compound; symmetry; theory; conduction-electron mean free path at 300 K calculated with r2SCAN plus any correction for spin-orbit interaction [nm]; ρph(300 K) from r2SCAN with any SOC correction [uOhm cm]
Sc4CaB4ON2; P3m1; phonons alone in r2SCAN, at 300 K; 14.3; 23.85